Hf1 O2 (space group #29), Y at the Hf position, μ_tot(q = +1) = 2 μB, μ_tot(q = 0) = 1 μB
functional: HISS
remark: the same atoms are lower as another defect; such barriers missed their lab check, and real ones can be far lower
classical capture barrier from the configuration-coordinate curves (hole capture at charge 0): 0.03 eV
Marcus capture barrier (hole capture at charge 0): 0.03 eV